1. LiO2 [Fm-3m]: MACE-MPA-0 (machine-learned potential) formation energy per atom -0.19 eV per atom
2. TiAu4 [I4/m]: r2SCAN+SOC (remark: doubtful: it includes the strain energy of another functional's geometry) formation energy per atom -0.33 eV per atom